Calculated properties

hybrid DFT (HSE06) predicts that Al3AsSb2Se3Zn3 (space group Cm, #8) has a D_calc of 4.568 g cm⁻³, a mean NN distance of 2.486 Å, a lattice parameter a of 7.206 Å, a b-axis lattice constant of 12.49 Å, a c-axis lattice parameter of 7.140 Å and a conventional-cell β of 109.6 deg. PET-OMAD-S (machine-learned potential) gives NbMoPd (space group P4/nmm) a C44 of 63.60 GPa, a Poisson's ratio (Hill) of 0.360, a polycrystalline longitudinal elastic wave velocity vl of 5.408 km s⁻¹, an aggregate shear-wave velocity VS of 2.531 km s⁻¹ and a θD^el of 337.9 K. hybrid DFT (HSE06) predicts that AgPd5S (space group P4/mmm, #123) has a calculated band gap of 0.00 eV. PET-MAD-S 1.6+D3(BJ) (machine-learned potential) gives ordered Hg0.5Zn0.5S0.5Te0.5 (space group I212121, #24) a heat of formation of -0.49 eV atom⁻¹. DFT (PBEsol) predicts that Hf3O8Si (space group Immm, #71) has a D_calc of 8.567 g cm⁻³, a mean NN distance of 1.909 Å, a lattice parameter a of 6.169 Å, a b-axis lattice constant of 6.558 Å, a c-axis lattice parameter of 6.626 Å and an avg. distance from Si to its 6 NNs of 1.843 Å. DFT (LDA) gives AlIn5P6 (space group P-4m2, #115) a harmonic average of the effective mass of holes over crystal directions of 0.157 m0. r2SCAN+D3(BJ) gives Br6CsMgSb (space group P312, #149) a V/N of 38.9 Å^3/atom. DFT (r2SCAN) gives MoVSi2 (space group P2/m) a N(E) within ~0.2 eV of EF of 0.650 states/eV per atom and an average Fermi velocity of 5.465 10⁵ m/s.